First-principles data

Compound, Symmetry, System, Functional, Remark, Result
Cd4HgO5, "C2/m, no. 12", "(100) slab, 19.3 Å film", HSE06, doubtful, computed lowest direct bandgap 0.510 eV
Ba2GeP2, "P2_1/c, no. 14", -, rMS-RPBEl, doubtful: it includes the strain energy of another functional's geometry, formation energy from the elements -0.9 eV atom⁻¹
Bi2KNa2Rb3, "P3m1, no. 156", "Te_Bi (site 1 of 2), 1 in 8", HSE06, -, total magnetic moment per cell 1 μ_B; maximum site-projected spin moment 0.008 μ_B
Cd2MgSSe2, "Imm2, no. 44", "As_Se, 1 in 10", PBEsol, -, substitution energy E_sub 2.4 eV
In3Pd12Sb, "P4/mmm, no. 123", "H_i^×, 32-atom cell", HSE06, -, density of states N(E) averaged over approximately EF ± 0.4 eV 0.341 states/eV per atom
VW, Imma, "(001) surface, 4.3 Å film", PBEsol, -, surface energy 3.3 J/m2
La3Pd2CuIn3, P31m, "neutral Pd-on-In antisite, 27-atom cell, from the pure elements", HSE06, doubtful: it includes the strain energy of another functional's geometry, ΔEf 0.0 eV
MoN, "P6_3/mmc, no. 194", "As_Mo (site 1 of 2), 1 in 16", PBEsol+DMFT, -, maximum long-time d-shell magnetic moment in the paramagnetic phase 0.121 μ_B; largest unscreened (instantaneous) d-shell local moment 1.672 μ_B